Simulation summary

PBEsol gives RbNaZnS2 [C2/c] (+5.4% shear strain between [010] and [100]) an energy relative to the unstrained cell of 3.020 meV/atom and a shear stress of 0.713 GPa. PET-MAD-S 1.6 (machine-learned potential) gives stannite-type Cu2HgSnTe4 (+1.5% biaxial strain in the (001) plane) an energy relative to the unstrained cell of 2.045 meV/atom and a mean in-plane stress, positive in tension of 0.731 GPa. PET-MAD-S 1.6 (machine-learned potential) predicts that AlBN2 [P3m1] (+1% biaxial strain in the (0001) plane, other dimensions held) has an energy relative to the unstrained cell of 3.119 meV/atom and a mean in-plane stress, positive in tension of 5.948 GPa. r2SCAN gives Ag2PtF6 [R-3] (+0.75% shear strain between [1-100] and [0001]) an energy relative to the unstrained cell of 0.026 meV/atom and a shear stress of 0.078 GPa. PBEsol predicts that Ga2Se2Te [I41md] (-3% uniaxial strain along [001]) has an energy relative to the unstrained cell of 3.015 meV/atom and a uniaxial stress, positive in tension of -1.155 GPa. LDA gives BeGeN2 [I-42d] (+1.6% biaxial strain in the (001) plane) an energy relative to the unstrained cell of 4.616 meV/atom and a mean in-plane stress, positive in tension of 5.439 GPa. optB88-vdW predicts that Hg2Zn3S2Te3 [Imm2] (+2% uniaxial strain along [100]) has an energy relative to the unstrained cell of 2.567 meV/atom and a uniaxial stress, positive in tension of 0.995 GPa. PBEsol gives Cd2Hg2ZnSe5 [Cm] (-1.5% biaxial strain in the (001) plane) an energy relative to the unstrained cell of 2.349 meV/atom and a mean in-plane stress, positive in tension of -0.926 GPa. r2SCAN predicts that Zn2Cd4SeTe5 [P3m1] (-3% biaxial strain in the (0001) plane) has an energy relative to the unstrained cell of 15.02 meV/atom and a mean in-plane stress, positive in tension of -2.595 GPa. Stillinger-Weber (force field) predicts that Cd5SSeTe3 [R3m] (+0.8% uniaxial strain along [0001]) has an energy relative to the unstrained cell of 0.437 meV/atom and a uniaxial stress, positive in tension of 0.569 GPa. HSE06 predicts that Sn2PbSi [I-42d] (+2% uniaxial strain along [110]) has an energy relative to the unstrained cell of 2.909 meV/atom and a uniaxial stress, positive in tension of 1.411 GPa. EAM (force field) predicts that Ta2AlCo5 [C222] (+2.4% uniaxial strain along [100], other dimensions held) has an energy relative to the unstrained cell of 7.487 meV/atom and a uniaxial stress, positive in tension of 7.415 GPa. PBEsol gives BaV2PdO8 [P-3] (-1% biaxial strain in the (11-20) plane) an energy relative to the unstrained cell of 0.853 meV/atom and a mean in-plane stress, positive in tension of -0.989 GPa. rVV10 gives α-MoTe2 (-1.5% uniaxial strain along [1-100]) an energy relative to the unstrained cell of 1.963 meV/atom and a uniaxial stress, positive in tension of -1.592 GPa. BLYP predicts that InVO4 [Cmcm] (+2.25% shear strain between [010] and [001]) has an energy relative to the unstrained cell of 1.331 meV/atom and a shear stress of 0.872 GPa. r2SCAN predicts that Sc4Se3STe2 [C2] (+2% biaxial strain in the (010) plane, other dimensions held) has an energy relative to the unstrained cell of 9.154 meV/atom and a mean in-plane stress, positive in tension of 2.636 GPa.